Computed values

crystal, symmetry, case, theory, half the trace of the surface stress tensor (tensile positive) [N/m]
Co5Ga6 intermetallic, Immm, "(101) surface, terminated by half a layer of Co over 2 Ga", r2SCAN, 1.2